[r²SCAN+SOC] Ti5Fe3 in P4/mmm: magnetocrystalline anisotropy constant = -0.0037 MJ/m³, E_MAE = -0.0025 meV per magnetic atom
[r²SCAN+SOC] CoNiB2 in Amm2: magnetocrystalline anisotropy constant = 0.0074 MJ/m³, E_MAE = 0.0014 meV per magnetic atom
[r²SCAN+SOC] VMnRuGa in F-43m: magnetocrystalline anisotropy constant = 0.77 MJ/m³, E_MAE = 0.13 meV per magnetic atom
[r²SCAN+SOC] La2CoNiC in P4/mmm: magnetocrystalline anisotropy constant = 0.095 MJ/m³, E_MAE = 0.059 meV per magnetic atom
[r²SCAN+SOC] MoCr2Rh5 in I4/mmm: magnetocrystalline anisotropy constant = 0.015 MJ/m³, E_MAE = 0.0053 meV per magnetic atom
[r²SCAN+SOC] MgRhPd14 in Amm2: magnetocrystalline anisotropy constant = 0.17 MJ/m³, E_MAE = 0.25 meV per magnetic atom, magnetocrystalline anisotropy field μ₀H_A = 1.5 T, magnetic hardness parameter = 1.65, theoretical maximum energy product = 15 kJ/m³
[r²SCAN+SOC] Ti4GeSe8 in R-3m: magnetocrystalline anisotropy constant = -0.12 MJ/m³, E_MAE = -0.053 meV per magnetic atom
[r²SCAN+SOC] MnFe2CoP2 in Pmc21: magnetocrystalline anisotropy constant = 0.33 MJ/m³, E_MAE = 0.070 meV per magnetic atom, magnetocrystalline anisotropy field μ₀H_A = 0.78 T, magnetic hardness parameter = 0.61, theoretical maximum energy product = 228 kJ/m³
[r²SCAN+SOC] Fe14ZnAl in P4/mmm: magnetocrystalline anisotropy constant = 0.14 MJ/m³, E_MAE = 0.012 meV per magnetic atom, magnetocrystalline anisotropy field μ₀H_A = 0.16 T, magnetic hardness parameter = 0.19, theoretical maximum energy product = 259 kJ/m³
[r²SCAN+SOC] LuCrB4 in Pbam: magnetocrystalline anisotropy constant = 0.049 MJ/m³, E_MAE = 0.017 meV per magnetic atom
[r²SCAN+SOC] MnFeSn4 in I422: magnetocrystalline anisotropy constant = 0.046 MJ/m³, E_MAE = 0.017 meV per magnetic atom
[r²SCAN+SOC] CoRhPt2 in P4mm: magnetocrystalline anisotropy constant = 2.45 MJ/m³, E_MAE = 0.86 meV per magnetic atom, magnetocrystalline anisotropy field μ₀H_A = 7.6 T, magnetic hardness parameter = 2.16, theoretical maximum energy product = 131 kJ/m³
[r²SCAN+SOC] CrCoRuGa in F-43m: magnetocrystalline anisotropy constant = -0.59 MJ/m³, E_MAE = -0.092 meV per magnetic atom
[r²SCAN+SOC] AgFeBr4 in P-42c: magnetocrystalline anisotropy constant = -0.0041 MJ/m³, E_MAE = -0.0048 meV per magnetic atom
[r²SCAN+SOC] CaLa2MnO6 in R-3: magnetocrystalline anisotropy constant = 0.048 MJ/m³, E_MAE = 0.039 meV per magnetic atom
[r²SCAN+SOC] HfCo2Ir in P4/mmm: magnetocrystalline anisotropy constant = 3.68 MJ/m³, E_MAE = 0.64 meV per magnetic atom
[r²SCAN+SOC] VMn3Ga2C2 in P3m1: magnetocrystalline anisotropy constant = 0.31 MJ/m³, E_MAE = 0.060 meV per magnetic atom
[r²SCAN+SOC] Mn6Ge2CN in P-4m2: magnetocrystalline anisotropy constant = 0.14 MJ/m³, E_MAE = 0.019 meV per magnetic atom
[r²SCAN+SOC] Zr4CoAg in P4/mmm: magnetocrystalline anisotropy constant = -0.18 MJ/m³, E_MAE = -0.14 meV per magnetic atom
[r²SCAN+SOC] Mn3Al5 in I4/mmm: magnetocrystalline anisotropy constant = 0.14 MJ/m³, E_MAE = 0.033 meV per magnetic atom, magnetocrystalline anisotropy field μ₀H_A = 1.2 T, magnetic hardness parameter = 1.45, theoretical maximum energy product = 16 kJ/m³
[r²SCAN+SOC] Ta4FeP in P4/mcc: magnetocrystalline anisotropy constant = -2.98 MJ/m³, E_MAE = -1.7 meV per magnetic atom
[r²SCAN+SOC] Sc2Mg2Ti in I4/mmm: magnetocrystalline anisotropy constant = 0.013 MJ/m³, E_MAE = 0.0092 meV per magnetic atom
[r²SCAN+SOC] ScMgCo in Cmcm: magnetocrystalline anisotropy constant = 0.094 MJ/m³, E_MAE = 0.033 meV per magnetic atom
[r²SCAN+SOC] tetragonal Heusler Rh2FeSb: magnetocrystalline anisotropy constant = 0.0077 MJ/m³, E_MAE = 0.0029 meV per magnetic atom
[r²SCAN+SOC] Sr2V3O8(OH) in P21/m: magnetocrystalline anisotropy constant = 0.041 MJ/m³, E_MAE = 0.048 meV per magnetic atom
[r²SCAN+SOC] Eu2MgH6 in P-3m1: magnetocrystalline anisotropy constant = 0.66 MJ/m³, E_MAE = 0.21 meV per magnetic atom
[r²SCAN+SOC] Zr3Co8Au in P3m1: magnetocrystalline anisotropy constant = 1.03 MJ/m³, E_MAE = 0.13 meV per magnetic atom, magnetocrystalline anisotropy field μ₀H_A = 3.5 T, magnetic hardness parameter = 1.55, theoretical maximum energy product = 107 kJ/m³
[r²SCAN+SOC] LaNi4Rh in Cmmm: magnetocrystalline anisotropy constant = 0.43 MJ/m³, E_MAE = 0.047 meV per magnetic atom, magnetocrystalline anisotropy field μ₀H_A = 3.7 T, magnetic hardness parameter = 2.52, theoretical maximum energy product = 17 kJ/m³
[r²SCAN+SOC] Mn2Ni9As in P4/mmm: magnetocrystalline anisotropy constant = 0.33 MJ/m³, E_MAE = 0.027 meV per magnetic atom, magnetocrystalline anisotropy field μ₀H_A = 0.76 T, magnetic hardness parameter = 0.59, theoretical maximum energy product = 232 kJ/m³
[r²SCAN+SOC] Ca2Mn2P2N in C2/m: magnetocrystalline anisotropy constant = 0.031 MJ/m³, E_MAE = 0.011 meV per magnetic atom
[r²SCAN+SOC] MoMnGa in I4mm: magnetocrystalline anisotropy constant = 1.04 MJ/m³, E_MAE = 0.28 meV per magnetic atom
[r²SCAN+SOC] ZrMnP in P-62m: magnetocrystalline anisotropy constant = 0.011 MJ/m³, E_MAE = 0.0031 meV per magnetic atom